B(ads) on Rh(211) predosed with B to 10.3 atoms per nm², 1.07 nm² of surface per periodic cell
functional: optB88-vdW//rev-vdW-DF2
remark: the same calculation in rev-vdW-DF2 missed its lab check on clean surfaces
formation energy (reference species: BH3(g), H2(g)): -1.10 eV
change in adsorbate binding energy from the clean surface (positive = weakened, negative = strengthened): 0.81 eV